First-principles data

At the r2SCAN+rVV10 level, NiV9O15 [P-1, no. 2] (remark: the magnetic order is undecided) shows a site magnetic moment (max.) of 1.49 μB, a μ0M of 0.71 T and a lowest energy among non-FM spin configurations, referenced to FM of -23 meV per magnetic atom.
At the r2SCAN level, BaMn2O4 [P21/m, no. 11] shows a site magnetic moment (max.) of 3.23 μB, a μ0M of 0.00 T and a lowest energy among non-FM spin configurations, referenced to FM of -106 meV per magnetic atom.
According to r2SCAN, SrLaZnRuO6 [P21] has a site magnetic moment (max.) of 1.53 μB, a μ0M of 0.00 T and a lowest energy among non-FM spin configurations, referenced to FM of -17 meV per magnetic atom.
At the r2SCAN level, PdGa24B7N32 [P1, no. 1] (remark: the magnetic order is undecided) shows a site magnetic moment (max.) of 0.32 μB, a μ0M of 0.02 T and a lowest energy among non-FM spin configurations, referenced to FM of 0.0 meV per magnetic atom.
According to r2SCAN, Sc4Te3 [Cmmm, no. 65] has a site magnetic moment (max.) of 0.59 μB, a μ0M of 0.00 T, a magnitude of the spin polarisation of the Fermi-level density of states of 0.00 % and a lowest energy among non-FM spin configurations, referenced to FM of -65 meV per magnetic atom.
According to r2SCAN, Ba2DyCu2CoO7 [Pmmm, no. 47] (remark: 4f moments left out) has a site magnetic moment (max.) of 2.01 μB, a μ0M of 0.00 T, a magnitude of the spin polarisation of the Fermi-level density of states of 0.00 % and a lowest energy among non-FM spin configurations, referenced to FM of -8 meV per magnetic atom.
According to r2SCAN, CaIr2O6 [P-31m] (remark: the magnetic order is undecided) has a site magnetic moment (max.) of 0.73 μB and a μ0M of 0.00 T.
According to r2SCAN, Pt3V(SO4)4 [P-1, no. 2] (remark: the magnetic order is undecided) has a site magnetic moment (max.) of 2.13 μB and a μ0M of 0.10 T.